BaSrSi2N4 (space group Pbca) by r2SCAN+rVV10 => incompressibility 146 GPa
bismuth sulphide (space group R-3m) by r2SCAN => incompressibility 23 GPa; vs measured: Bi2S3 (Pnma): bulk modulus 36.6 GPa